Simulation summary

[DFT-r2SCAN] Ta5W4(110) surface [#139], 20.5 Å thick film: mean nearest-neighbor separation = 2.753 Å, distance between the top and bottom atomic planes of the slab = 18.22 Å, shortest interatomic distance = 2.733 Å
[DFT (LDA)] Ca2ScPt7P3 [#119], Vac_P^× (4-fold site), 26 atoms/cell: density of states within about 0.4 eV of the Fermi energy = 0.402 states/eV per atom
[DFT-PBEsol] Nb6SnS8 [#147], P_S (6-fold site), 1 out of 16: density of states within about 0.4 eV of the Fermi energy = 0.393 states/eV per atom
[PET-MAD-S 1.6 (machine-learned potential)] HgP2 [#96] (remark: without LO-TO splitting): ω_max(Γ) = 434 cm-1
[DFT-r2SCAN] Sc3Ni4Ge4 [#71], Vac_Sc^× (6-fold site), 33-atom supercell, referenced to the pure elements: formation enthalpy = 3.4 eV
[DFT-r2SCAN] theta-TaN, Ga_Ta, 1 out of 18: substitutional energy = 4.6 eV
[DFT-r2SCAN] ordered Rb2Se0.5Te0.5 [#166]: computed direct gap E_g,dir = 2.252 eV
[DFT-PBEsol] Fe3Ni4Ga(100) surface [#139], 7.1 Å thick film: density of states within about 0.2 eV of the Fermi energy = 0.907 states/eV per atom, near-E_F spin polarization = -51.94 %, maximum local spin moment = 2.971 Bohr magnetons
[MS-PBEl] CoCrP2 [#11]: density of states within about 0.4 eV of the Fermi energy = 0.609 states/eV per atom
[DFT-HSE06] ordered CdS0.375Se0.625 [#156], As_Se (site 2 of 5), 1 out of 15 (remark: doubtful: differences from other cells or methods may come from unequal k-meshes, smearings or other settings): computed widest band gap in the vicinity of the Fermi level = 1.181 eV
[DFT-PBEsol] VMoSi4 [#67]: volume per atom = 13 Å3/atom
[HSEsol] TiW3N4 [#44]: density of states within about 0.4 eV of the Fermi energy = 0.326 states/eV per atom